DFT results

AlN in #186, cleavage through a sheet of C on N sites in the (10-10) plane, hexagonal wurtzite, carbon at 1.62 atoms per nm² or 1 per 4 primitive cells in the plane, uncharged cell, split between atomic planes 1.79 Å apart exposing Al and N on both surfaces, C on the relaxed free surface after separation
functional: r2SCAN
remark: may depend on the slab's thickness; may be a surface state
E_vac − E_HOMO for the surface with C: 5.15 eV